Calculated properties

Crystal, Space group, Case, Functional, Remark, Result
low-density amorphous InGaZnO4 (4.75 g/cm³), -, "24 In atoms, pristine structure from quench run 7", LAK on r2SCAN geometries, "such values missed their lab check, which had only other elements; a learned potential made the glass", ¹¹⁵In C_Q magnitude averaged over all sites 227 MHz; magnitude of the ¹¹⁵In quadrupole coupling constant C_Q averaged over the 17 atoms with 5 O nearest neighbors 226 MHz; magnitude of the ¹¹⁵In quadrupole coupling constant C_Q averaged over the 5 atoms with 6 O nearest neighbors 183 MHz
rutile polymorph of TiO2, -, "(110) film strained 50% of the way to the lattice of MoO2, space group Imma, the ideal rutile cell's axes a ≤ b, single domain at 0 K and fixed strain", GGA-PBEsol, the same calculation in r2SCAN+rVV10 missed its lab check; undoped rutile TiO2 comes out much too soft, average static dielectric constant 135; static out-of-plane permittivity 124; εs along a 104; static dielectric constant along b 104; static dielectric constant along c 198
SiCH3 on the mixed cobalt/silicon-terminated CoSi (100) surface, -, -, r2SCAN+rVV10//rev-vdW-DF2, the same calculation in rev-vdW-DF2 missed its lab check; the slab's lower magnetic state isn't used, "formation energy relative to CH4(g), SiH4(g) and H2(g) -0.42 eV"
electron attachment to an isolated MnO(OH)2 molecule with dissociation into neutral MnO(OH) and the OH⁻ anion, -, -, ωB97M-V//ωB97X-D3(BJ), not checked against measurements; spin-contaminated, 0 K thermochemical threshold energy 1.41 eV
self-adsorbed Mo atom on the (110) plane of body-centred cubic Mo, -, surface reconstruction not considered, GGA-PBEsol, not checked against measurements, ΔEf (bulk reference) 1.28 eV
bare W(110), -, "surface W atom (bonded to 10 W, and to 2 C of the adsorbate; 0.2 Å above the adsorbate-free surface's top heavy atom; one of 2 alike) beside intact adsorbed tricarbonyl(2,3-dimethylbutadiene)ruthenium, coverage 0.88 per nm²", r2SCAN ΔSCF on r2SCAN+rVV10 geometries, "its lab check passed, but had no case like this; at best metastable, as a reacted form is lower", Fermi-referenced W 4f7/2 XPS binding energy calibrated to a single measured peak 31.51 eV; W 4f7/2 chemical shift referenced to the substrate's own W 4f7/2 line 0.12 eV; initial-state term of ΔEB(W 4f7/2) relative to the substrate line 0.27 eV; final-state contribution to the W 4f7/2 core-level shift relative to the substrate peak -0.15 eV
reduced-density amorphous SiO2, -, "reaction Si-O + HF → Si-F + H-O of one molecule with one Si-O bond, local geometry of one site selected for a low transition state: Si–O 1.61 Å, Si–O–Si 125°, 4 O nearest neighbours at the attacked Si, 2 Si at the leaving O", r2SCAN+rVV10, "barely checked against measurements; the glass is a bond-switching model; probably about 0.2 eV too low, to judge by coupled cluster on molecules; the highest of 2 saddles", energy of the activated complex relative to the free gas and the bare glass 0.37 eV; activation barrier ΔE‡ referenced to the molecule's most stable precursor state at the bond 0.66 eV
clean Si(100)-p(2×2) with buckled dimers, -, "C atom (in C3H8N; bonded to 3 H and C) of the adsorbed product of the step Hf(NEtMe)4 → Hf(NEtMe)3* + NEtMe*, 0.85 nm⁻² coverage", PBEsol ΔSCF on r2SCAN+rVV10 geometries, "its lab check passed, but had no case like this; the product may have lower forms", "C 1s BE (vs. E_vac of the adsorbate-free surface, one-point calibration to experiment) 289.81 eV"
Zr2Al2O7 (amorphous), -, "reaction Al-O + H2O → Al-OH + H-O of one molecule with one Al-O bond, at one 1.75 Å bond picked for a low transition state, with the attacked Al bonded to 4 O, and the leaving O to 2 Al and 1 Zr at angles of 108° and 112° to the bond, in the product", r2SCAN+rVV10, a learned potential made the glass; other bonds change too; the molecule falls apart with no barrier; the attacked bond doesn't fully break, Bader atomic charge Q of the attacked aluminum centre 2.52 e; q_Bader(leaving O) -1.49 e; partial charge (Bader) on the molecule's O -1.52 e; Bader effective charge of the H atom that undergoes transfer 0.63 e
N2H4* → 2 NH2* on NH-precovered Ir(111) (3.9 NH/nm²), -, lateral cell area: 1.03 nm², optB88-vdW//rev-vdW-DF2, not checked against measurements; the layer has a lower arrangement that the search missed; the search may have missed a lower arrangement of the layer, "reaction energy E_rxn, non-interacting separate adsorbates -0.79 eV"
zinc-blende GeSi, F-43m, "P on Si's site, ordered model, charge +1", GGA-PBEsol, -, interatomic separation r(P-Ge) for the 4 Ge atoms closest to P 2.42 Å; force constant k of the P–Ge stretch (4 nearest Ge atoms) 5.4 eV/Å²
pseudomorphic Mo on Fe(100), -, -, r2SCAN+rVV10, this method missed its lab check on wetting, "ΔEf (ML 1) per atom vs. unstrained bulk metal, negative for wetting 0.68 eV; differential formation energy per atom of monolayer 2 (reference: unstrained bulk metal) 0.50 eV; differential formation energy per atom of monolayer 3 (reference: unstrained bulk metal) 0.47 eV; change in surface energy on adding the first monolayer, relative to the bulk metal 1.35 J/m2; Eb per atom at 1 ML vs. free atoms (positive = bound) 5.30 eV; E_buried − E_overlayer per film atom, for the first monolayer under the top substrate layer 0.05 eV"
gas-phase dissociation MoO2Cl2(OMe2)⁺ (in loosely held pieces) → MoOCl2(OMe2)⁺ + O, -, -, ωB97M-V//ωB97X-D3(BJ), not checked against measurements, dissociation energy (T = 0 K) 3.11 eV
"extra calcium atom in a bond-switched, ordinary-density glassy SiO2 model", -, "for q = 0, averaged over cells with only the lowest-energy site of each counted", r2SCAN+rVV10 on r2SCAN geometries, not checked against measurements; the glass is a bond-switching model, dissolution energy relative to bulk Ca -0.83 eV; incorporation energy relative to an isolated Ca atom -3.07 eV
Si-O cleavage by HF(aq) in SiH2(SiH3)-OH (cluster model of Si), -, "with 3 extra explicit water molecules and 1 M etchant, via an associative route", LC-ωPBE-D3(BJ)/SMD//B3LYP-D4, this method missed its lab check, "Gibbs free energy of association of the separated reactants into the reactant complex at 25 °C 20.1 kJ mol⁻¹; Gibbs free energy of the first intermediate (adduct) relative to the separated reactants at 25 °C 56.9 kJ mol⁻¹; ΔG(IM2) relative to isolated reactants (adduct, T = 25 °C) 11.6 kJ mol⁻¹; Gibbs free energy of the product complex relative to the separated reactants at 25 °C 12.7 kJ mol⁻¹"
reaction Ta((CH3)3CN)(N(CH3)2)* → Ta(N(CH3)2)* + (CH3)3CN* on Si-terminated TaSi2(10-12), -, -, r2SCAN+rVV10//rev-vdW-DF2, this method puts whole depositions too far uphill, "reaction energy E_rxn, non-interacting separate adsorbates 0.43 eV"
"P42/nmc-phase HfO2 whose cation sites are 3.12% Mg and whose O sites are 1.56% vacant, the vacancies compensating the dopant", -, "Hf31MgO63 SQS supercell, one configuration, matched to the polar phase's (001) plane at -2% biaxial strain, own lowest-energy orientation", GGA-PBEsol, the same calculation in r2SCAN+rVV10 missed its lab check, relative energy with respect to the ferroelectric Pca2_1 film 48.1 meV per formula unit
baddeleyite-type HfO2, -, "Li dopant on a Hf site (Li_Hf), charge -1, atom: Li with 5 O at 1.94 to 2.30 Å, part of the defect", r2SCAN ΔSCF, "such values missed their lab check, which had only other elements", Li 1s core-level binding energy shift relative to substitutional Li on the Hf site in charge state -3 0.50 eV; initial-state Li 1s binding-energy shift with respect to the Li_Hf defect with charge -3 0.52 eV; final-state component of the Li 1s CLS (vs. Li_Hf with q = -3) -0.02 eV
the gas-phase reaction HfCpCl3 + cyclo[OSiH2OSiH2OSiH2] → Hf(OSiH2OSiH2OSiH2(cyclo[CHCHCHCHCH]))Cl3, -, second reactant: a molecular model of a siloxane ring of three Si; surface modeled: silica, r2SCAN-D4//ωB97X-D3(BJ), not checked against measurements, H(TS) − H(separated reactants) at 298 K on the singlet (S = 0) surface 168.4 kJ mol⁻¹
calcium-substituted zincblende GaN with a cation-site dopant fraction of 12.5% balanced by vacancies at 4.17% of the nitrogen positions, -, "unstressed, disorder represented by a single Ga42Ca6N46 quasirandom cell", r2SCAN+rVV10, not checked against measurements, energy above the wurtzite phase 40.1 meV per formula unit
amorphous TiO2 with 4.1 OH per nm², -, "reaction MoCl5 → MoCl4* + Cl* at a full inhibitor layer of butanethiol (bound by BuSH + OH* → C4H9S* + H2O; 2.7 per nm²), 1.46 nm² cell, gas at 10 Pa", transition-state theory on rev-vdW-DF2//r2SCAN+rVV10, "not checked against measurements; from a constrained structure, not a true saddle; one patch of a glass that a learned potential made; the product can fall back, so it assumes a further step that takes 1 s; with estimated vibrations", "log10 of the net rate per site in s⁻¹ at 250 °C, for this reaction in the absence of competing ones -7.5; log10 of the net rate per site in s⁻¹ at 400 °C, for this reaction in the absence of competing ones -9.0; log10 of the net rate per site in s⁻¹ at 550 °C, for this reaction in the absence of competing ones -9.9"
pristine Pt(111), -, "inhibitor layer of 3-hexyne (bound by hexyne → C6H9* + ½ H2), slab cell with a surface area of 1.67 nm²", rev-vdW-DF2//r2SCAN+rVV10, r2SCAN+rVV10 missed its lab check on layers' densities and losses, reaction energy per added molecule from 0 to 0.6 per nm² -2.52 eV; reaction energy per added molecule from 0.6 to 1.2 per nm² -2.36 eV; reaction energy per added molecule from 1.2 to 1.8 per nm² -2.14 eV; reaction energy per added molecule from 1.8 to 2.4 per nm² -1.74 eV; reaction energy per added molecule from 2.4 to 3 per nm² -0.90 eV; reaction energy per added molecule from 3 to 3.6 per nm² 0.58 eV
Pca2₁ ZrO2 with Sc on 3.12% and Nb on 3.12% of the cation sites, -, "unstressed, disorder represented by a single Zr30ScNbO64 quasirandom cell", r2SCAN+rVV10, -, effective CN of O 3.4; average length of bonds to O 2.140 Å
gas-phase dissociation Rh(MeCp) → Rh + MeCp, -, -, r2SCAN-D4//ωB97X-D3(BJ), not checked against measurements; a ground state's spin is unsure; an atom's spin-orbit lowering may be too small, bond dissociation energy at 0 K 3.02 eV
amorphous gallium zinc oxide with an atomic Ga:Zn ratio of 1:5, -, "Zn atom (neighbours O at 1.91, 1.94, 2.21 and 2.21 Å; nearest metal Zn at 2.81 Å; 2.09 Å from the defect) at an O vacancy (charge +1; the missing O was bonded to 4 Zn; nearest metals Zn at 2.0 Å, Zn at 2.0 Å, Zn at 2.1 Å, Zn at 2.2 Å and Zn at 2.8 Å)", HSE06 on r2SCAN geometries, not checked against measurements; a learned potential made the glass; it may ionize in a larger cell; the isotropic part lacks core polarization; this form is never the stable one in HSE06, ⁶⁷Zn Fermi contact coupling constant 115 MHz; principal ⁶⁷Zn hyperfine coupling constant of smallest magnitude 108 MHz; ⁶⁷Zn hyperfine tensor eigenvalue of second-largest magnitude 112 MHz; ⁶⁷Zn HFC tensor principal value of greatest magnitude 124 MHz
gaseous ScCl2(NCO), -, name: dichloro(isocyanato)scandium, ωB97X-D3(BJ), -, centre-to-ligand Sc–Cl distance 2.276 Å; distance between the scandium and nitrogen atoms 1.966 Å; Cl-Sc-Cl bond angle 121 deg; chlorine–scandium–nitrogen angle 119 deg
pristine TiN (100) facet, -, "surface Ti atom (bonded to 5 N, and to N of the adsorbate; 0.1 Å below the adsorbate-free surface's top heavy atom) beside intact adsorbed 1,2,4-triazole, 0.86 nm⁻² coverage", RPBE ΔSCF on r2SCAN+rVV10 geometries, "its lab check passed, but had no case like this; its calibration, in a metal, may not carry over", Fermi-referenced Ti 2p3/2 XPS binding energy calibrated to a single measured peak 454.84 eV
amorphous In-Ga-Zn oxide (In:Ga:Zn = 1:1:4), -, "O atom (bonded to 2 In and 2 Zn; 3.09 Å from the defect) at an O vacancy (charge +2; the missing O was bonded to 1 In and 3 Zn; nearest metals In at 2.0 Å, Zn at 2.4 Å, Zn at 2.4 Å, Zn at 2.5 Å and Zn at 3.1 Å)", HSE06 on r2SCAN geometries, such values missed their lab check; a learned potential made the glass, electric quadrupole coupling constant C_Q of the O-17 nucleus 2.18 MHz
bare Ru(0001), -, "reaction Ta(NtBu)(NMe2)3 → C10H26N4Ta* + H* (by C-H scission; Ta(NtBu)(NMe2)3 = (tert-butylimido)tris(dimethylamido)tantalum), 1.01 nm² cell", rev-vdW-DF2//r2SCAN+rVV10, not checked against measurements, energy change of reaction from isolated reactants to adsorbed products -3.80 eV
free pair of neutral neon and magnesium atoms, -, putative electronic ground state, scalar-relativistic r2SCAN, -, highest occupied molecular orbital energy at a separation of 2.4 Å -4.52 eV; highest occupied molecular orbital energy at a separation of 2.6 Å -4.60 eV; highest occupied molecular orbital energy at a separation of 2.8 Å -4.67 eV; highest occupied molecular orbital energy at a separation of 3 Å -4.72 eV; highest occupied molecular orbital energy at a separation of 3.25 Å -4.76 eV
cyclo[CH2CH2CH2CH2CH2] on Al-terminated θ-CuAl2(001), -, -, detailed balance with unit sticking on r2SCAN+rVV10//rev-vdW-DF2, the same calculation in rev-vdW-DF2 missed its lab check on binding energies, log10 of the desorption rate constant in s⁻¹ at 200 °C 11.8; log10 of the desorption rate constant in s⁻¹ at 300 °C 12.4; log10 of the desorption rate constant in s⁻¹ at 400 °C 12.7
"loss of one I atom from adsorbed AlClI to the surface, forming AlCl* and I*, on Al-terminated Al3Ta(110)", -, -, rev-vdW-DF2, this method puts whole depositions too far uphill, "reaction energy E_rxn, non-interacting separate adsorbates 0.42 eV"